Simulation summary

transition-state theory on r2SCAN+rVV10 (no better than guessing on published processes) predicts that the initial uptake of tetrakis(dimethylamido)hafnium after the inhibitor (dimethylamino)trimethylsilane (100 Pa; a layer with a one-molecule gap in each cell wherever it stays) on bare W(110) versus amorphous Si3N4 with 4.3 F and 4.3 NH per nm² (precursor at 10 Pa) (remark: this method missed its lab check on sticking probabilities; first steps on ideal surfaces, not a film's selectivity; one patch of a glass that a learned potential made; the slab has a lower form; this approach missed its lab check on selectivity; uptake on W(110) may be too high) has a log10 of the uptake rate on W(110) over that on fluorinated Si3N4 (150 °C) of 0.7, a log10 of the uptake rate on W(110) over that on fluorinated Si3N4 (250 °C) of 2.4 and a log10 of the uptake rate on W(110) over that on fluorinated Si3N4 (350 °C) of 3.6.